rhombohedral SrBi<sub>3</sub>Fe<sub>3</sub>TiO<sub>12</sub> [R3, #146]
functional: r2SCAN+U
theoretical energy gap including spin-orbit interaction: 2.57 eV

tetragonal La<sub>2</sub>Cu<sub>2</sub>O<sub>2</sub>TeS [P4mm, #99]
functional: r²SCAN
electron effective mass for density of states calculations: 0.83 m_0
effective density of states for electrons at T = 300 K: 1.9e+19 cm⁻³
energy difference between the first and second conduction bands: 0.17 eV
valence-band hole effective mass: 0.70 m_0
hole density-of-states effective mass: 2.0 m_0
N<sub>v</sub> at 300 K: 7.3e+19 cm⁻³

orthorhombic Rb<sub>4</sub>P<sub>2</sub>Se<sub>6</sub>·4H<sub>2</sub>O [Pnnm, #58]
functional: r2SCAN shifted to the HSE06 gap
index of refraction for a-polarized light (589 nm): 2.00
refractive index n<sub>b</sub> at 589 nm: 2.12
refractive index n<sub>c</sub> at 589 nm: 2.18

monoclinic La<sub>6</sub>SnP<sub>2</sub>Se<sub>3</sub> [C2/m, #12]
functional: r2SCAN+rVV10
theoretical energy gap including spin-orbit interaction: 0.00 eV

rhombohedral Hf<sub>3</sub>Ru<sub>4</sub>Sb [R-3m, #166]
functional: r²SCAN
400–700 nm absorption cross section per volume of a sphere in water in the small-particle limit: 7.8 μm²/μm³
700–1350 nm absorption cross section per volume of a sphere in water in the small-particle limit: 1.7 μm²/μm³

tetragonal Ta<sub>2</sub>Pt<sub>3</sub>Zn [P4/mmm, #123]
functional: r²SCAN
formation energy: -0.69 eV/atom

orthorhombic Ag<sub>5</sub>Bi [Cmmm, #65]
functional: r²SCAN
reflectivity at 450 nm: 62 %
reflectivity at 550 nm: 67 %
reflectivity at 633 nm: 71 %
reflectivity at 650 nm: 71 %

MgZrTi2N [P4/mmm]
functional: r²SCAN
principal EFG component V<sub>zz</sub> at the N site: 0.59 ×10²¹ V/m²
EFG asymmetry (N): 0.00
magnitude of the N quadrupole coupling constant: 0.291 MHz
highest-frequency N NQR line: 0.219 MHz

BiPd2Se3 [P-3m1]
functional: r²SCAN
theoretical energy gap including spin-orbit interaction: 0.00 eV

hexagonal Zr<sub>3</sub>NiRhCuAl<sub>3</sub> [P-6, #174]
functional: r²SCAN
400–700 nm absorption cross section per volume of a sphere in water in the small-particle limit: 14 μm²/μm³
700–1350 nm absorption cross section per volume of a sphere in water in the small-particle limit: 3.4 μm²/μm³

orthorhombic VW<sub>2</sub>Mo [Immm, #71]
functional: r²SCAN
unscreened free-carrier plasma energy ħω_p: 6.88 eV
lowest principal unscreened plasma frequency: 6.69 eV
lowest plasmon energy: 10.94 eV
plasmonic figure of merit −ε′/ε″ at 633 nm: 0.02
solar absorptivity of the opaque material: 36 %
visible transmittance T<sub>vis</sub> at a film thickness of 10 nm: 17 %

LiRu2Ga3 [Cmmm]
functional: r²SCAN
Drude plasma frequency: 4.43 eV
rms band velocity at the Fermi level: 5.63 ×10⁵ m/s
ρ<sub>0λ</sub> product: 15.6 ×10⁻¹⁶ Ω m²
ω<sub>p</sub>,min: 3.64 eV
largest intraband plasma frequency: 4.78 eV
ρ<sub>0λ</sub> along the best axis: 13.2 ×10⁻¹⁶ Ω m²